- pristine Co(0001), surface Co atom (bonded to 9 Co, and to Si of the adsorbate; level with the adsorbate-free surface's top heavy atom) beside reacted SiI4 (split into Si (on Co) and 4 × I (on Co)), coverage 1.19 × 10¹⁴ cm⁻²: r2SCAN ΔSCF on r2SCAN+rVV10 geometries (remark: its lab check passed, but had no case like this; its calibration, in a metal, may not carry over; other products may be lower; about the mean of a spin-split line) EB(Co 2p3/2) (EF = 0, calibrated to one experimental line) 778.37 eV
- clean CoSi2(111) surface with Si–Co–Si trilayer termination, surface Co atom (bonded to 7 Si, and to Cl of the adsorbate; 0.5 Å below the adsorbate-free surface's top heavy atom; one of 2 alike) beside intact adsorbed SnCl4, coverage 0.91 × 10¹⁴ cm⁻²: PBEsol ΔSCF on r2SCAN+rVV10 geometries (remark: its lab check passed, but had no case like this; partly dissociated, with a bond stretched by over 18%; its calibration, in a metal, may not carry over; at best metastable, as a reacted form is lower) EB(Co 2p3/2) (EF = 0, calibrated to one experimental line) 778.31 eV